compound & case & theory & remark & result \\
\hline
perovskite superlattice with BaTiO3 and CaTiO3 layered parallel to the (111) plane & 2 and 2 cation planes in turn, stress-free, space group R3 & r2SCAN+rVV10 & not checked against measurements & effective coordination number (ECN) of calcium 8.4; maximum Ca displacement from the ideal position 0.26 angstrom; average length of the bonds to titanium 1.949 angstrom; smallest nearest-neighbor distance around Ti 1.870 angstrom; effective coordination number (ECN) of titanium 5.5; maximum Ti displacement from the ideal position 0.22 angstrom \\
monoclinic (P21/c) Hf0.75Zr0.25O2 with Ca on 6.25% of the cation sites and compensating vacancies on 3.12% of the O sites & stress-free, one quasi-random Hf23Zr7Ca2O62 cell & r2SCAN+rVV10 & - & effective CN of Ca 5.8; average bond distance of Ca to its bonded neighbors 2.275 angstrom; effective CN of Hf 6.6; average bond distance of Hf to its bonded neighbors 2.124 angstrom; effective CN of Zr 6.4; average bond distance of Zr to its bonded neighbors 2.125 angstrom \\
HfO2 in the antipolar Pbca structure, dual-substituted on the cation sublattice with 3.12% Ca and 3.12% Mo & stress-free, Hf30CaMoO64 SQS supercell, one configuration & r2SCAN+rVV10 & - & effective CN of Ca 6.8; average bond distance of Ca to its bonded neighbors 2.297 angstrom; effective CN of Hf 6.8; average bond distance of Hf to its bonded neighbors 2.132 angstrom; effective CN of Mo 6.4; average bond distance of Mo to its bonded neighbors 1.977 angstrom \\